Simulation summary

- WOCl4 on fluorinated α-Al2O3(0001) with 15.3 bridging F/nm², molecularly adsorbed at 0.73 per nm²: HSE06-D3//r2SCAN+rVV10 (remark: not checked against measurements) E_ads (negative for stable adsorption) -0.68 eV
- NH adsorbed on β-Si3N4(0001) with 6.0 NH2 and 6.0 NH per nm², molecularly adsorbed at 0.67 per nm²: RPBE-D3//r2SCAN+rVV10 (remark: not checked against measurements; at best metastable, as a reacted form is lower in r2SCAN+rVV10) E_ads (negative for stable adsorption) -1.32 eV
- SiH3/TiN(100) adsorption system with a bare substrate, molecularly adsorbed at 0.86 per nm²: RPBE (remark: the same calculation in r2SCAN+rVV10 missed its lab check) E_ads (negative for stable adsorption) -1.51 eV
- hydroxylated monoclinic ZrO2(-111) (4.5 bridging OH per nm²) with adsorbed SF4, molecularly adsorbed at 0.75 per nm²: RPBE-D3//r2SCAN+rVV10 (remark: not checked against measurements; at best metastable, as a reacted form is lower in r2SCAN+rVV10) E_ads (negative for stable adsorption) -0.60 eV
- CO2 on CO/Ir(111) at a precoverage of 5.8 CO/nm², simulation cell of 1.03 nm² in the surface plane: rev-vdW-DF2 (remark: this method missed its lab check on clean surfaces) adsorption energy (negative values indicate binding) -0.22 eV, change in adsorption energy relative to the clean surface (positive = weaker binding) -0.05 eV
- NH3 on Pt(111) precovered with 0.25 ML O in fcc sites, (2×2) cell, molecularly adsorbed at 0.94 per nm²: r2SCAN+rVV10 (remark: not checked against measurements) E_ads (negative for stable adsorption) -1.40 eV
- Br2 adsorbed on Si(111), with one H on each top Si atom, coverage 0.87 per nm², intact: rev-vdW-DF2//r2SCAN+rVV10 (remark: not checked against measurements; at best metastable, as a reacted form is lower in r2SCAN+rVV10) E_ads (negative for stable adsorption) -0.34 eV
- cyclo[C(CH2CH3)(SiH3)CHCHCHCH] adsorbed on Ni/Si-terminated NiSi(010) (axes b < a < c): optB88-vdW//rev-vdW-DF2 (remark: the same calculation in rev-vdW-DF2 missed its lab check) adsorption energy (negative values indicate binding) -2.50 eV, ΔEf (vs. CH4(g), SiH4(g), H2(g)) 4.68 eV